Simulation summary

With isotropic Eliashberg theory in PBEsol, we obtain for Cu2TeSe (P4mm) an isotropic Migdal–Eliashberg critical temperature of 0.5 K.
In the lab, BiZr3 (Pm-3n) shows a superconducting temperature of 3.4 K (A15, synthesised at high pressure). With isotropic Eliashberg theory in PBEsol, we obtain for BiZr3 (Pm-3n) an isotropic Migdal–Eliashberg critical temperature of 12.1 K.